Relaxed structures from a DFT study of Bi on P's site at the P core of the 90° Shockley partial in InP (F-43m)

They can include metastable forms and reference structures, such as a clean host or a free molecule. Learned potentials proposed many of the starting structures, and made any amorphous part.

The defect in the dipole's cell (BiIn288P287, charge -1, net moment 1 μB), relaxed in r2SCAN:
576
Lattice="20.4103 -20.5032 0.021 22.9027 20.5032 -0.0398 0 0 16.707" pbc="T T T"
P 21.226 -17.519 0.027
In 23.621 -16.656 0.023
P 16.283 -14.09 0.024
P 23.516 -14.097 0.012
In 18.703 -13.239 0.02
P 11.415 -10.657 0.034
P 18.674 -10.677 0.012
In 13.842 -9.796 0.009
In 21.089 -9.825 0.007
P 21.131 -7.265 0.004
In 8.95 -6.364 0.024
In 16.332 -6.395 0.001
In 30.714 -6.428 0.003
P 37.704 -3.926 0.007
P 8.852 -3.81 0.024
In 3.971 -2.979 0.022
In 18.921 -2.988 -0.005
In 1.15 0.432 0.043
In 8.188 0.405 0.041
P 36.887 2.927 0.017
In 17.38 3.897 -0.011
In 39.301 3.851 -0.002
P 17.445 6.439 -0.004
P 24.6 6.422 -0.011
P 31.874 6.39 0.042
In 19.834 7.285 -0.011
In 27.02 7.269 -0.004
In 34.306 7.262 0.008
P 19.842 9.836 -0.003
P 27.053 9.83 -0.004
In 15.051 10.607 0.026
In 22.239 10.693 -0.009
In 29.471 10.689 0.007
P 22.187 13.248 -0.007
P 29.439 13.251 -0.008
In 17.4 14.03 -0.004
In 24.59 14.103 -0.012
P 24.465 16.658 -0.017
In 19.655 17.487 -0.01
P 3.565 -0.44 0.091
In 31.855 3.815 0.11
P 15.023 13.149 0.084
In 33.212 -3.085 0.224
In 14.54 0.592 0.194
P 34.009 -0.624 0.974
In 12.053 0.594 1.466
P 36.07 -0.631 1.827
P 12.751 -3.718 1.934
In 12.671 -6.295 2.037
P 30.023 -0.49 1.966
In 25.343 0.451 1.994
P 11.426 3.037 2.016
In 6.759 3.896 2.039
In 13.789 3.937 2.045
In 9.069 7.279 2.029
P 17.634 -17.506 2.118
In 20.042 -16.646 2.116
P 19.917 -14.092 2.106
P 27.086 -14.06 2.07
In 15.028 -13.268 2.111
In 22.323 -13.24 2.099
P 15.034 -10.687 2.103
P 22.288 -10.683 2.091
P 29.451 -10.683 2.072
In 31.863 -9.903 2.078
In 10.213 -9.755 2.126
In 17.461 -9.826 2.102
In 24.687 -9.821 2.087
P 31.847 -7.366 2.076
P 17.512 -7.259 2.103
P 24.721 -7.266 2.081
P 10.23 -7.17 2.112
In 19.938 -6.407 2.093
In 27.123 -6.421 2.073
P 27.226 -3.863 2.058
P 5.227 -3.814 2.122
P 20.087 -3.847 2.095
In 36.536 -3.155 2.122
In 22.509 -2.969 2.074
In 29.625 -3.034 2.062
In 15.275 -2.929 2.061
P 15.9 -0.444 2.115
P 22.911 -0.427 2.059
In 18.27 0.423 2.102
In 40.887 0.451 2.095
P 4.397 2.977 2.085
P 18.508 2.979 2.077
P 25.7 2.996 2.058
In 35.547 3.716 2.093
In 28.158 3.832 2.065
In 20.899 3.857 2.077
P 35.506 6.318 2.08
P 21.005 6.414 2.08
P 28.238 6.4 2.081
P 13.844 6.47 2.076
In 16.251 7.252 2.088
In 23.406 7.282 2.08
In 30.668 7.26 2.132
P 16.254 9.794 2.109
P 23.438 9.84 2.083
P 30.701 9.838 2.101
In 18.639 10.664 2.091
In 25.847 10.7 2.084
P 18.59 13.215 2.097
P 25.814 13.261 2.082
In 20.976 14.083 2.086
In 28.228 14.13 2.085
P 20.847 16.637 2.082
In 23.233 17.509 2.07
P 22.874 20.057 2.078
In 34.23 -6.545 2.202
In 7.65 -2.914 2.152
In 4.801 0.433 2.155
P 33.024 2.893 2.229
P 7.251 -0.375 2.265
P 34.173 -4.005 2.359
In 32.327 0.422 2.612
P 12.317 -0.42 3.856
In 28.82 0.42 4.013
P 30.632 -4.08 4.134
In 26.083 -2.986 4.142
In 11.643 -2.884 4.094
P 26.428 -0.439 4.115
P 39.596 -0.439 4.099
In 37.123 0.424 4.069
P 14.925 2.969 4.118
P 7.878 3.104 4.149
In 10.269 3.936 4.115
In 24.5 3.862 4.148
P 10.26 6.477 4.118
P 21.233 -17.519 4.203
In 23.632 -16.661 4.197
P 16.277 -14.102 4.194
P 23.508 -14.107 4.187
In 25.903 -13.253 4.176
In 18.697 -13.247 4.191
P 11.419 -10.677 4.203
P 18.676 -10.687 4.184
P 25.854 -10.702 4.174
In 28.251 -9.876 4.165
In 13.832 -9.768 4.182
In 21.089 -9.833 4.179
P 21.137 -7.274 4.174
P 28.245 -7.336 4.164
P 13.858 -7.183 4.158
In 30.659 -6.601 4.17
In 16.307 -6.367 4.187
In 23.542 -6.404 4.166
In 9.03 -6.233 4.204
P 37.705 -3.908 4.231
P 16.425 -3.804 4.192
P 23.678 -3.848 4.156
P 9.068 -3.629 4.21
In 3.942 -2.989 4.201
In 18.89 -2.968 4.178
P 3.55 -0.446 4.194
P 19.342 -0.436 4.234
In 1.146 0.433 4.188
In 14.713 0.398 4.192
In 21.765 0.44 4.174
P 29.351 2.945 4.17
P 22.082 2.99 4.161
P 36.855 2.971 4.164
In 17.315 3.824 4.158
In 39.29 3.84 4.154
P 17.415 6.38 4.173
P 24.613 6.424 4.162
P 31.872 6.364 4.234
In 34.308 7.236 4.175
In 12.657 7.283 4.163
In 19.805 7.253 4.169
In 27.032 7.286 4.165
P 12.644 9.821 4.164
P 19.829 9.809 4.177
P 27.079 9.855 4.168
In 15.054 10.608 4.198
In 22.225 10.678 4.173
In 29.497 10.747 4.178
P 15.03 13.144 4.242
P 22.177 13.234 4.175
P 29.508 13.325 4.168
In 17.396 14.044 4.194
In 24.578 14.094 4.169
P 24.443 16.648 4.163
In 19.641 17.521 4.158
In 31.844 3.783 4.31
In 32.923 -3.138 4.434
In 8.369 0.588 4.392
P 32.217 -0.648 5.034
In 10.851 0.587 5.66
P 30.159 -0.65 5.915
P 27.173 -3.902 6.242
In 29.569 -3.144 6.209
In 22.523 -2.978 6.25
P 36.121 -0.478 6.189
In 40.814 0.431 6.203
In 25.336 0.46 6.226
P 11.436 3.036 6.179
P 25.685 3.004 6.243
In 20.889 3.843 6.246
In 13.825 3.855 6.222
In 28.128 3.854 6.234
P 13.839 6.41 6.234
In 9.068 7.271 6.219
P 20.837 16.654 6.25
In 23.223 17.524 6.248
P 22.852 20.074 6.224
P 17.603 -17.516 6.286
In 20.018 -16.663 6.286
P 19.902 -14.104 6.282
P 27.083 -14.069 6.277
In 22.31 -13.253 6.276
In 15.07 -13.225 6.284
P 15.051 -10.657 6.266
P 22.275 -10.695 6.271
P 29.449 -10.687 6.256
In 31.855 -9.886 6.278
In 10.218 -9.764 6.289
In 17.477 -9.816 6.271
In 24.673 -9.833 6.258
P 17.527 -7.257 6.26
P 24.7 -7.28 6.258
P 31.841 -7.35 6.283
P 10.231 -7.177 6.287
In 27.104 -6.456 6.255
In 34.234 -6.536 6.339
In 19.951 -6.406 6.261
In 12.67 -6.299 6.27
P 20.1 -3.851 6.252
P 5.205 -3.844 6.278
P 12.739 -3.716 6.274
In 36.486 -3.023 6.29
In 7.615 -2.921 6.276
In 15.243 -2.914 6.303
P 6.999 -0.434 6.323
P 22.933 -0.439 6.251
In 4.633 0.425 6.314
In 18.106 0.43 6.307
P 4.385 2.982 6.272
P 18.484 2.974 6.253
In 35.636 3.835 6.291
In 6.758 3.885 6.265
P 21 6.403 6.256
P 28.231 6.417 6.257
P 35.556 6.402 6.264
In 16.235 7.237 6.261
In 23.404 7.269 6.251
In 30.657 7.285 6.294
P 16.249 9.782 6.279
P 23.435 9.828 6.259
P 30.697 9.855 6.27
In 18.635 10.656 6.266
In 25.845 10.684 6.257
P 18.591 13.207 6.277
P 25.804 13.243 6.254
In 20.97 14.097 6.258
In 28.217 14.107 6.252
P 34.177 -4.001 6.431
P 15.649 -0.377 6.418
P 33.209 2.95 6.384
In 33.767 0.447 6.732
P 10.577 -0.438 8.033
P 26.607 -0.434 8.236
In 29.097 0.425 8.157
In 25.892 -13.21 8.35
P 25.864 -10.663 8.349
In 28.268 -9.837 8.342
P 28.282 -7.288 8.346
P 13.893 -7.228 8.334
In 23.542 -6.402 8.349
P 30.723 -3.919 8.335
P 16.48 -3.843 8.346
P 23.687 -3.841 8.342
In 18.924 -2.989 8.347
In 26.096 -2.965 8.332
In 11.27 -2.905 8.267
P 19.351 -0.455 8.339
P 39.721 -0.447 8.324
In 21.751 0.442 8.318
In 37.294 0.366 8.31
P 7.935 2.979 8.33
P 22.072 2.99 8.337
P 29.395 2.972 8.291
P 15.004 3.104 8.335
In 39.285 3.843 8.347
In 10.295 3.89 8.278
In 17.379 3.899 8.345
In 24.491 3.865 8.333
P 10.256 6.436 8.3
P 24.602 6.421 8.344
In 12.658 7.243 8.321
In 19.833 7.286 8.346
P 12.649 9.782 8.33
In 22.237 10.696 8.346
P 29.441 13.248 8.349
P 22.184 13.251 8.346
In 24.587 14.106 8.342
P 24.459 16.661 8.332
In 19.626 17.505 8.339
P 21.219 -17.523 8.376
In 23.614 -16.662 8.375
P 16.279 -14.095 8.376
P 23.509 -14.103 8.364
In 18.697 -13.241 8.373
P 11.418 -10.663 8.383
P 18.673 -10.679 8.365
In 13.843 -9.798 8.361
In 21.087 -9.826 8.359
P 21.133 -7.266 8.356
In 30.683 -6.47 8.363
In 8.951 -6.366 8.378
In 16.333 -6.396 8.353
P 37.675 -3.899 8.37
P 8.853 -3.811 8.378
In 3.966 -2.978 8.374
P 3.545 -0.44 8.434
In 1.121 0.426 8.377
In 8.19 0.404 8.395
P 36.878 2.931 8.357
In 31.868 3.823 8.408
P 17.444 6.44 8.352
P 31.878 6.394 8.374
In 27.024 7.265 8.351
In 34.314 7.254 8.357
P 19.842 9.836 8.356
P 27.054 9.827 8.351
In 15.048 10.608 8.364
In 29.473 10.686 8.368
P 15.014 13.148 8.4
In 17.38 14.057 8.355
In 33.103 -3.089 8.549
In 14.539 0.594 8.55
P 33.811 -0.674 9.026
In 12.054 0.595 9.821
P 12.752 -3.719 10.287
P 29.969 -0.487 10.341
P 35.96 -0.528 10.285
In 25.359 0.446 10.321
P 27.083 -14.065 10.422
P 22.283 -10.687 10.445
P 29.448 -10.69 10.425
In 31.859 -9.908 10.433
In 24.682 -9.825 10.442
P 31.845 -7.375 10.434
P 24.713 -7.271 10.436
In 19.94 -6.406 10.446
In 27.114 -6.426 10.432
In 12.672 -6.297 10.39
P 27.217 -3.868 10.422
P 20.091 -3.846 10.447
In 22.515 -2.97 10.425
In 29.619 -3.042 10.428
In 15.277 -2.93 10.413
P 22.921 -0.428 10.398
In 40.86 0.438 10.425
P 4.393 2.975 10.436
P 11.426 3.038 10.37
P 18.509 2.979 10.432
P 25.713 2.991 10.405
In 35.571 3.715 10.445
In 28.175 3.818 10.412
In 6.756 3.893 10.392
In 13.788 3.939 10.399
In 20.901 3.855 10.431
P 35.514 6.321 10.435
P 21.006 6.412 10.435
P 28.248 6.389 10.431
P 13.843 6.472 10.431
In 9.066 7.273 10.382
In 16.248 7.26 10.44
In 23.407 7.281 10.434
P 23.438 9.839 10.436
In 18.632 10.673 10.443
In 25.848 10.699 10.438
P 18.58 13.225 10.446
P 25.813 13.26 10.433
In 20.967 14.092 10.434
In 28.228 14.129 10.439
P 20.837 16.643 10.423
In 23.223 17.511 10.417
P 22.859 20.057 10.417
P 17.622 -17.512 10.466
In 20.029 -16.653 10.466
P 19.913 -14.097 10.456
In 15.032 -13.264 10.466
In 22.318 -13.245 10.451
P 15.037 -10.683 10.456
In 10.216 -9.761 10.477
In 17.463 -9.824 10.455
P 17.514 -7.257 10.456
P 10.231 -7.174 10.464
In 34.239 -6.566 10.527
P 5.226 -3.815 10.472
In 36.515 -3.016 10.466
In 7.648 -2.915 10.504
P 15.902 -0.444 10.468
In 4.793 0.43 10.498
In 18.272 0.424 10.455
P 33.037 2.947 10.528
In 30.683 7.236 10.488
P 16.248 9.802 10.456
P 30.707 9.821 10.455
P 34.203 -4.045 10.618
P 7.246 -0.376 10.614
In 32.318 0.482 10.674
P 12.319 -0.421 12.21
In 11.643 -2.885 12.446
In 28.772 0.432 12.39
In 37.213 0.422 12.381
In 23.626 -16.665 12.549
P 16.287 -14.095 12.548
P 23.505 -14.111 12.54
In 25.9 -13.259 12.528
In 18.703 -13.243 12.543
P 18.679 -10.683 12.538
P 25.848 -10.709 12.527
In 28.245 -9.888 12.517
In 13.834 -9.765 12.534
In 21.091 -9.832 12.533
P 28.232 -7.351 12.52
P 21.135 -7.274 12.529
P 13.859 -7.181 12.511
In 30.642 -6.611 12.523
In 16.309 -6.365 12.54
In 23.539 -6.405 12.522
P 30.624 -4.094 12.505
P 23.673 -3.85 12.514
P 16.427 -3.802 12.544
In 3.94 -2.99 12.55
In 18.893 -2.967 12.528
In 26.078 -2.989 12.506
P 3.551 -0.447 12.54
P 26.388 -0.44 12.463
P 39.686 -0.434 12.502
In 1.147 0.432 12.523
In 14.714 0.398 12.545
In 21.777 0.437 12.52
P 29.359 2.944 12.529
P 14.925 2.969 12.471
P 22.089 2.987 12.512
P 36.868 2.978 12.533
P 7.877 3.103 12.502
In 17.313 3.828 12.511
In 39.292 3.845 12.509
In 10.267 3.936 12.469
In 24.509 3.855 12.498
P 17.412 6.385 12.526
P 24.618 6.419 12.513
P 10.259 6.477 12.473
In 34.313 7.239 12.524
In 12.656 7.285 12.518
In 19.804 7.253 12.521
In 27.038 7.28 12.514
P 12.645 9.823 12.52
P 19.827 9.809 12.525
P 27.081 9.85 12.519
In 22.222 10.679 12.523
In 29.502 10.736 12.53
P 22.174 13.235 12.52
P 29.509 13.317 12.52
In 17.389 14.072 12.537
In 24.575 14.094 12.518
P 24.441 16.648 12.509
In 19.651 17.529 12.512
P 21.227 -17.521 12.553
P 11.42 -10.675 12.556
In 9.03 -6.235 12.555
P 37.702 -3.878 12.551
P 9.067 -3.63 12.562
P 19.35 -0.436 12.583
P 31.887 6.335 12.596
In 15.055 10.613 12.551
P 15.03 13.149 12.591
In 32.993 -3.32 12.714
In 8.365 0.587 12.742
In 31.87 3.737 12.662
Bi 32.436 -0.569 13.414
In 10.848 0.587 14.011
P 29.964 -0.63 14.366
P 11.435 3.035 14.532
P 17.612 -17.514 14.645
In 20.024 -16.658 14.642
P 19.907 -14.101 14.636
P 27.084 -14.068 14.631
In 22.314 -13.252 14.63
In 15.09 -13.203 14.635
P 22.275 -10.695 14.625
P 29.452 -10.684 14.61
P 15.059 -10.639 14.62
In 31.856 -9.878 14.633
In 10.217 -9.763 14.642
In 17.485 -9.808 14.625
In 24.674 -9.836 14.613
P 17.529 -7.25 14.614
P 24.696 -7.284 14.614
P 31.852 -7.34 14.634
P 10.23 -7.177 14.64
In 27.098 -6.463 14.612
In 19.952 -6.403 14.616
In 12.67 -6.299 14.624
P 27.169 -3.916 14.604
P 5.204 -3.844 14.628
P 20.097 -3.85 14.606
P 12.739 -3.715 14.628
In 29.56 -3.136 14.579
In 22.518 -2.978 14.605
In 36.522 -3.021 14.636
In 7.614 -2.921 14.627
P 36.221 -0.461 14.556
P 22.925 -0.439 14.609
In 40.903 0.442 14.562
In 25.327 0.461 14.587
P 4.383 2.982 14.624
P 18.486 2.974 14.603
P 25.691 3.004 14.599
In 20.891 3.841 14.595
In 6.757 3.885 14.618
In 13.825 3.854 14.575
In 28.134 3.86 14.59
In 35.693 3.898 14.643
P 13.839 6.41 14.588
P 21.001 6.402 14.605
P 28.233 6.42 14.612
P 35.573 6.449 14.625
In 16.233 7.242 14.616
In 9.069 7.273 14.574
In 23.405 7.267 14.599
In 30.667 7.268 14.649
P 16.245 9.789 14.638
P 23.434 9.827 14.608
P 30.701 9.844 14.624
In 18.634 10.656 14.613
In 25.845 10.683 14.606
P 18.592 13.207 14.612
P 25.803 13.242 14.604
In 20.975 14.091 14.61
In 28.216 14.107 14.601
P 20.849 16.645 14.599
In 23.235 17.519 14.602
P 22.917 20.072 14.593
In 34.26 -6.562 14.717
In 15.244 -2.913 14.655
P 6.998 -0.434 14.675
In 4.631 0.424 14.664
In 18.113 0.43 14.657
P 34.227 -4.028 14.799
P 15.653 -0.377 14.77
P 33.266 3.026 14.81
In 34.052 0.638 15.41
P 10.575 -0.438 16.385
In 29.033 0.443 16.542
In 11.27 -2.905 16.619
P 26.566 -0.429 16.623
In 37.442 0.387 16.599
In 10.295 3.891 16.631
In 25.899 -13.201 16.704
P 25.877 -10.652 16.703
In 28.282 -9.819 16.695
P 28.31 -7.264 16.698
P 13.892 -7.226 16.689
In 23.54 -6.402 16.704
P 30.795 -3.86 16.69
P 16.478 -3.843 16.701
P 23.679 -3.842 16.698
In 26.086 -2.964 16.684
P 19.351 -0.455 16.695
P 39.821 -0.456 16.687
In 21.75 0.444 16.678
P 7.934 2.98 16.683
P 22.071 2.991 16.69
P 29.38 2.983 16.662
P 15.004 3.103 16.687
In 24.489 3.866 16.685
P 10.257 6.437 16.654
In 12.658 7.244 16.674
P 12.652 9.784 16.683
